Computed values

Bi3InTe6 in Cmc21, (110) surface, 9.6 Å film; DFT-LDA; IP: 5.60 eV
BeGeN2 in Pna21, (010) surface, 5.9 Å film; HISS+SOC; IP: 7.33 eV
strontium peroxide (SrO2) in Cmcm, orthorhombic, (100) surface, 5.2 Å thick film; HSE12; IP: 5.32 eV
gamma-manganese dioxide(001) in C2/m, monoclinic, 19.6 Å thick film; r2SCAN+rVV10 (remark: not the ground state); IP: 7.35 eV
distrontium cerate (Sr2CeO4) in Pbam, orthorhombic, (100) surface, 15.2 Å thick film; r2SCAN meta-GGA; IP: 5.18 eV
Li2BaSrBi2 in P-3m1, (11-20) surface, 9.9 Å film; HSE12s; IP: 3.53 eV
ScWN3(010) in P21/m, monoclinic, 6.9 Å thick film; HSE06 hybrid DFT; IP: 5.01 eV
NaBeP(11-20) in P-6m2, hexagonal, 20.1 Å thick film; HSE12s; IP: 4.30 eV